First-principles data

| Crystal | Symmetry | System | Functional | Refractive index at 589 nm including excitonic effects |
|---|---|---|---|---|
| SrCaSn2O6 | Imm2 | on the lattice of SrPbSn2O6 | HSE06+BSE | 2.099 |